DFT results

Within r²SCAN, NiFe3 [I4/mmm] is found to have an intraband plasma frequency of 6.57 eV, a root mean square (RMS) electron velocity on the Fermi surface of 6.16 ×10⁵ m/s, a ρλ of 8.83 ×10⁻¹⁶ Ω m², a smallest intraband plasma frequency of 6.51 eV, a max. plasma freq. of 6.68 eV and a ρλ product along the best axis of 8.58 ×10⁻¹⁶ Ω m². WCuO3F2 [P2_1/m] was studied in r²SCAN shifted to the HSE06 gap, where its 589 nm refractive index for polarization 35° off the c-axis equals 1.87, its refractive index at 589 nm in a direction 19° from the a axis equals 1.92 and its index of refraction along b at a wavelength of 589 nm equals 1.96. Ga4Zn3AgBa2 [P-4m2] was studied in r²SCAN, where its B_0 equals 53 GPa. Within HSE06, NaAg2RhF6 [R-3] is found to have a calculated energy band gap of 3.8 eV. Within r²SCAN, Ga2Au4Zr [R-3m] is found to have a real part ε_1 of the complex permittivity for 633 nm light of -6.0 and an imaginary part of the relative permittivity at 633 nm of 15. Within r²SCAN, Sc2FeZn [P4/mmm] is found to have a density of states at the Fermi energy of 0.92 per eV per atom. Zn3Ir2Ba [Cmcm] was studied in r²SCAN, where its electron occupation of the 5p subshell per barium atom equals 6.0, its barium 5p band centre (filled states only, Fermi level at zero) equals -13.72 eV, its electron occupation of the 5d subshell per iridium atom equals 8.6, its iridium 5d band centre (filled states only, Fermi level at zero) equals -2.22 eV, its electron occupation of the 3d subshell per zinc atom equals 10 and its zinc 3d band centre (filled states only, Fermi level at zero) equals -7.12 eV. CoK2O2 [P2_1/c] was studied in r²SCAN+U shifted to the HSE06 gap, where its n_∞ equals 1.74, its high-frequency dielectric constant ε_∞ equals 3.01, its refractive index at 589 nm equals 1.78, its Δn(λ → ∞) equals 0.110, its birefringence Δn at 589 nm equals 0.125 and its ν_d equals 21.